r2SCAN meta-GGA run on Ir2LaSn2 (P21/m) finished: interband ε2 (3 eV) = 11, interband ε2 (5 eV) = 8.0
r2SCAN meta-GGA run on As4MgNi6 (P-6m2) finished: interband ε2 (0.5 eV) = 99, interband ε2 (0.75 eV) = 59, interband ε2 (1 eV) = 40, interband ε2 (1.25 eV) = 21, interband ε2 (1.5 eV) = 19, interband ε2 (2 eV) = 14
r2SCAN meta-GGA run on GaIrPdSnSr (P4/nmm) finished: interband ε2 (0.5 eV) = 67, interband ε2 (0.75 eV) = 36, interband ε2 (1 eV) = 27, interband ε2 (1.25 eV) = 30, interband ε2 (1.5 eV) = 20, interband ε2 (2 eV) = 15
r2SCAN meta-GGA run on Al3HfPd4 (R-3m) finished: interband ε2 (0.5 eV) = 45, interband ε2 (0.75 eV) = 28, interband ε2 (1 eV) = 19, interband ε2 (1.25 eV) = 17, interband ε2 (1.5 eV) = 15, interband ε2 (2 eV) = 17
r2SCAN meta-GGA run on Au6GaMg (P4/mmm) finished: interband ε2 (3 eV) = 10, interband ε2 (5 eV) = 5.3
r2SCAN+rVV10 run on AmFrS2 (R-3m) finished: interband ε2 (0.5 eV) = 1.7, interband ε2 (0.75 eV) = 3.7, interband ε2 (1 eV) = 0.67, interband ε2 (1.25 eV) = 0.49, interband ε2 (1.5 eV) = 0.20, interband ε2 (2 eV) = 1.8
r2SCAN meta-GGA run on CGaMnMo (P63mc) finished: interband ε2 (0.5 eV) = 9.6, interband ε2 (0.75 eV) = 35, interband ε2 (1 eV) = 47, interband ε2 (1.25 eV) = 29, interband ε2 (1.5 eV) = 27, interband ε2 (2 eV) = 23
r2SCAN meta-GGA run on AlNb (P21/m) finished: interband ε2 (3 eV) = 21, interband ε2 (5 eV) = 9.4